{"formula": "V2OF4", "sg": "C2/c", "xc": "r²SCAN+U", "F_vib including zero-point energy at 50 K [meV/atom]": 59, "F_vib including zero-point energy at 100 K [meV/atom]": 58, "F_vib including zero-point energy at 200 K [meV/atom]": 49, "F_vib including zero-point energy at 298 K [meV/atom]": 32, "F_vib including zero-point energy at 600 K [meV/atom]": -56, "F_vib including zero-point energy at 1000 K [meV/atom]": -231}